Calculated properties

Crystal	Symmetry	Theory	Remark	Formation energy [eV/atom]
Li2MgF4	Cmmm	PET-MAD-S 1.6+D3(BJ) (machine-learned potential)	-	-3.44
CuCo4Sc5	P4/mmm	LDA	doubtful: it includes the strain energy of another functional's geometry	-0.39
Ni2CaGeSi	P4/nmm	r²SCAN	-	-0.58
Mo2Al2CrC5	R3m	GGA-PBEsol	-	0.18